formula; space group; case; method; isotropic HFCC for ¹³C [MHz]; axial component b of the carbon-13 hyperfine tensor (A∥ = a + 2b) [MHz]; Voronoi atomic spin population ρ [electrons]
4H-CSi; P6_3mc; complex formed by the C vacancy and antisite Si on the C sublattice (V_C–Si_C), 4H polytype, charge -1, spin 1/2, on the quasi-cubic site of C and the quasi-cubic site of C, about C1 symmetry, nucleus: C with 4 Si at 1.86 to 1.90 Å, 4.79 Å from the atom with the most spin; DD-PBE0 on HSE06 geometries; 12.0; 1.91; 0.018